Simulation summary

A (11-20) slab of CuPtCo in P3m1, No. 156 (4.0 Å thin film) was studied in EAM (force field), where its E_surf equals 2.50 J/m2. The (010) surface of FeB-type TiSi in Pnma (9.1 Å film) was studied in MACE-MPA-0 (machine-learned potential), where its E_surf equals 1.96 J/m2. A (100) slab of Cd5S2Se2Te in I-4m2, No. 119 (4.3 Å thin film) was studied in PBE (remark: doubtful: it includes the strain energy of another functional's geometry), where its E_surf equals 0.25 J/m2. Within PBE, a (010) slab of TiGeO4 in Cmmm, No. 65 (12.9 Å thin film) is found to have an E_surf of 0.76 J/m2. Within PBE, a (001) slab of palladium (9.7 Å thin film) (remark: doubtful: it includes the strain energy of another functional's geometry) is found to have an E_surf of 1.49 J/m2. When Pd (fcc, Fm-3m) is measured, the mean surface energy is 2.1 J/m². Within PBE, a (001) slab of Co3Ir2 in Immm, No. 71 (19.4 Å thin film) is found to have an E_surf of 2.70 J/m2. The (001) surface of WGeSi in Cmcm (4.6 Å film) was studied in PW91 (remark: doubtful: it includes the strain energy of another functional's geometry), where its E_surf equals 1.72 J/m2. Within SevenNet-l3i5 (machine-learned potential), a (10-10) slab of TiZr2N3 in P-3m1, No. 164 (5.5 Å thin film) is found to have an E_surf of 2.10 J/m2. Within PBEsol, a (010) slab of Al6AuPtLa2 in Cm, No. 8 (4.3 Å thin film) is found to have an E_surf of 1.44 J/m2. A (11-20) slab of manganese diboride in P6/mmm, No. 191 (6.0 Å thin film) was studied in PBE (remark: not the ground state), where its E_surf equals 2.31 J/m2. A (010) slab of Sn2CuAu in Imm2, No. 44 (15.7 Å thin film) was studied in PET-OMat-S (machine-learned potential), where its E_surf equals 0.87 J/m2. A (100) slab of t-zirconia (5.3 Å thin film) was studied in LDA, where its E_surf equals 2.00 J/m2. Experimentally, ZrO2 (tetragonal, P42/nmc) has a mean surface energy of 0.9 J/m² (powder, nanostructure, surface enthalpy, nanocrystalline, area from XRD crystallite size, oxide melt solution calorimetry).